## fcc Ag(100) on top of cubic KMgF<sub>3</sub>(100)
r2SCAN+rVV10 results
minimum interfacial distance: 2.69 angstrom
interfacial dipole: 0.788 eV

## Ta(110)/N-ended Ta<sub>2</sub>N(0001) interface
r2SCAN+rVV10 results
W<sub>sep</sub>: 5.19 J/m^2
work of adhesion W<sub>ad</sub> (at most 2γ_metal): 5.19 J/m^2
wetting angle θ: 35.4 °
interfacial separation: 1.32 angstrom

## tetragonal VNi<sub>3</sub>(001) on top of trirutile MgTa<sub>2</sub>O<sub>6</sub>(101)
r2SCAN+rVV10 results
remark: this method failed a lab check: work of separation
W<sub>sep</sub>: 1.93 J/m^2

## Ba<sub>3</sub>Ta<sub>2</sub>O<sub>8</sub> [R-3m, #166]
r2SCAN meta-GGA results
density: 6.59 g/cm³
energy relative to competing phases: 51 meV atom⁻¹
cohesive energy (E<sub>coh</sub>): 6.68 eV per atom

## La on InP(001)
r2SCAN with HSE06 band edges results
remark: this method failed a lab check: a barrier's change between two contacts on one III–V crystal; this method failed a lab check: a barrier's change between two nitrides or other such compounds on Si or Ge
E<sub>c</sub> − E<sub>F</sub> at the interface: -0.0589 eV
E<sub>F</sub> − E<sub>v</sub> at the interface: 1.39 eV

## Re on Si(001)
r2SCAN with HSE06 band edges results
E<sub>c</sub> − E<sub>F</sub> at the interface: 0.462 eV
E<sub>F</sub> − E<sub>v</sub> at the interface: 0.657 eV
measured: Re on Si: Schottky barrier for electrons = 0.75 eV (lightly doped n-type, diode saturation current)

## rhombohedral NaErS<sub>2</sub>(0001) with a fcc Pt(110) overlayer, lattice match 3
r2SCAN+rVV10 with HSE06 band edges results
remark: this method failed a lab check: a barrier's change between two metals on one substrate; 4f levels left out
E<sub>c</sub> − E<sub>F</sub> at the interface: 1.30 eV
E<sub>F</sub> − E<sub>v</sub> at the interface: 1.84 eV

## cubic ZnSe<sub>2</sub>(100) on top of cubic KHgF<sub>3</sub>(100)
r2SCAN+rVV10 results
W<sub>sep</sub>: 1.27 J/m^2
minimum interfacial distance: 1.90 angstrom
interfacial dipole: 0.175 eV

## Ba0.5Pb0.5Zr0.5Sn0.5O3/SrHfO3 on Ba0.5Pb0.5Zr0.5Sn0.5O3(001)
a dielectric-dependent hybrid + spin-orbit coupling results
E<sub>v</sub>(first layer) - E<sub>v</sub>(second layer): 0.609 eV
calculated bandgap of the first layer: 4.59 eV
calculated bandgap of the second layer: 6.37 eV

## orthorhombic PdF<sub>4</sub>(100) on top of hexagonal MoS<sub>2</sub>(0001)
r2SCAN+rVV10 results
W<sub>sep</sub>: 0.705 J/m^2
minimum interfacial distance: 2.65 angstrom
interfacial dipole: 4.53 eV

## cubic BP(110) on top of tetragonal CuInSe<sub>2</sub>(110)
r2SCAN+rVV10 results
W<sub>sep</sub>: 1.01 J/m^2
minimum interfacial distance: 2.04 angstrom
interfacial dipole: 0.440 eV

## P63/mmc InSe(0001) on Fm-3m K2PtCl6(111)
r2SCAN+rVV10 with HSE06 band edges results
E<sub>v</sub>(film) - E<sub>v</sub>(substrate): 1.93 eV
E<sub>c</sub>(film) - E<sub>c</sub>(substrate): 0.132 eV

## rhombohedral CaPtF<sub>6</sub>(01-12) on top of HfO<sub>2</sub>(011) [Pbca]
r2SCAN+rVV10 results
W<sub>sep</sub>: 0.974 J/m^2
minimum interfacial distance: 2.15 angstrom
interfacial dipole: 0.403 eV

## tetragonal AgTaF<sub>6</sub>(001) on HfO<sub>2</sub>(001) [Pbca]
r2SCAN+rVV10 with HSE06 band edges results
E<sub>v</sub>(film) - E<sub>v</sub>(substrate): -0.340 eV
E<sub>c</sub>(film) - E<sub>c</sub>(substrate): -1.15 eV

## Pm-3m CsPbCl3(100) on P4/nmm SmSF(001)
r2SCAN+rVV10 results
W<sub>sep</sub>: 0.518 J/m^2
minimum interfacial distance: 2.72 angstrom
interfacial dipole: -1.84 eV

## P6/mmm NdGa2(10-11) on I-42m Cu2CdSiTe4(110), fit 2
r2SCAN+rVV10 with HSE06 band edges results
remark: this method failed a lab check: a barrier's change between two metals on one substrate; 4f levels left out
E<sub>c</sub> − E<sub>F</sub> at the interface: 0.594 eV
E<sub>F</sub> − E<sub>v</sub> at the interface: 0.546 eV

## tetragonal XeF<sub>2</sub>(110) on top of cubic GaN(110)
r2SCAN+rVV10 results
W<sub>sep</sub>: 1.33 J/m^2
minimum interfacial distance: 1.79 angstrom
interfacial dipole: 0.421 eV

## PtSeS/WTeS van der Waals heterostructure
r2SCAN+rVV10 with HSE06 band edges results
E<sub>c</sub>(top layer) - E<sub>c</sub>(bottom layer): -0.215 eV

## Pmn21 Cu2CdSiSe4(010) on Fd-3m Si(111)
r2SCAN+rVV10 with HSE06 band edges results
E<sub>v</sub>(film) - E<sub>v</sub>(substrate): -0.888 eV
E<sub>c</sub>(film) - E<sub>c</sub>(substrate): -0.430 eV

## dinickel boride [I4/mcm, #140]
r2SCAN meta-GGA results
shear elastic modulus: 114 GPa
Young's modulus (Y): 300 GPa

## tetragonal KAlF<sub>4</sub>(001) on top of tetragonal Y<sub>2</sub>Ge<sub>2</sub>O<sub>7</sub>(001)
r2SCAN+rVV10 results
minimum interfacial distance: 2.30 angstrom

## monolayer TiS3 on TiC(100)
r2SCAN+rVV10 results
ideal work of separation (unrelaxed): 0.511 J/m^2
interfacial spacing: 3.09 angstrom
contact work function: 4.62 eV
sheet-induced vacuum level shift: 0.341 eV

## amorphous Ta<sub>0.9</sub>Nb<sub>0.1</sub>O<sub>2.5</sub> on top of GaN
dielectric-dependent PBE0 results
remark: a learned potential made the glass
calculated E<sub>g</sub> of the dielectric: 5.45 eV

## rutile CoF<sub>2</sub>(101) on tetragonal SnO<sub>2</sub>(101), lattice match 3
r2SCAN+rVV10 with HSE06 band edges results
E<sub>v</sub>(film) - E<sub>v</sub>(substrate): 0.896 eV
E<sub>c</sub>(film) - E<sub>c</sub>(substrate): 3.01 eV

## W<sub>0.5</sub>Mo<sub>0.5</sub>Te<sub>2</sub>/WSSe van der Waals heterostructure
r2SCAN+rVV10 with HSE06 band edges results
remark: this method failed a lab check: barrier for holes
E<sub>v</sub>(bottom layer) - E<sub>v</sub>(top layer): -0.297 eV

## rhombohedral CuGaO<sub>2</sub>(01-12) on top of defect chalcopyrite ZnIn<sub>2</sub>Te<sub>4</sub>(100)
r2SCAN+rVV10 results
W<sub>sep</sub>: 0.298 J/m^2
minimum interfacial distance: 2.85 angstrom
interfacial dipole: 0.177 eV

## CaI<sub>2</sub>/PtSTe van der Waals heterostructure
r2SCAN+rVV10 with HSE06 band edges results
E<sub>c</sub>(top layer) - E<sub>c</sub>(bottom layer): 1.27 eV

## trigonal La<sub>2</sub>O<sub>2</sub>S(0001) on top of hexagonal MoTe<sub>2</sub>(0001)
r2SCAN+rVV10 results
W<sub>sep</sub>: 0.363 J/m^2
minimum interfacial distance: 3.19 angstrom
interfacial dipole: -0.140 eV

## bcc Ta(111) on top of hexagonal Ru(0001)
r2SCAN+rVV10 results
W<sub>sep</sub>: 5.13 J/m^2
minimum interfacial distance: 2.49 angstrom
contact potential difference V<sub>CPD</sub>: -1.18 eV

## cubic GaP(110) on trigonal CaMg<sub>2</sub>As<sub>2</sub>(0001)
r2SCAN+rVV10 with HSE06 band edges results
E<sub>v</sub>(film) - E<sub>v</sub>(substrate): -0.181 eV
E<sub>c</sub>(film) - E<sub>c</sub>(substrate): 0.189 eV

## monoclinic Ir<sub>4</sub>Si<sub>5</sub>(10-1) on top of rhombohedral YOF(0001)
r2SCAN+rVV10 results
remark: this method failed a lab check: work of separation
W<sub>sep</sub>: 0.546 J/m^2

## I-42m NiSi3P4(102) on R3c BiAlO3(11-20)
r2SCAN+rVV10 with HSE06 band edges results
E<sub>v</sub>(film) - E<sub>v</sub>(substrate): 2.99 eV
E<sub>c</sub>(film) - E<sub>c</sub>(substrate): 0.226 eV